Calculated properties

Crystal	Symmetry	Method	Result
Tl2ZrSeS2	P21/m, monoclinic	HSE06+D3	net magnetization 0.0 μB per atom
Zr6Co7Al16 (110) surface	Fm-3m, cubic	DFT (r2SCAN)	surface energy σ 2.0 J m-2
Y3InN2	P63/mmc, hexagonal	r2SCAN+rVV10	equilibrium crystal shape (ECS) elongation 1.31; equilibrium crystal shape (ECS) flatness 1; area fraction of the dominant facet family in the Wulff shape 41 %; weighted surface energy of the Wulff shape 1.44 J m-2; formation energy of a 5 nm nanoparticle -1.306 eV/atom; Wadell sphericity of the Wulff polyhedron 0.93
Cs2AgNbTe4	Fddd, orthorhombic	G0W0 with spin-orbit coupling	calculated bandgap 2.2 eV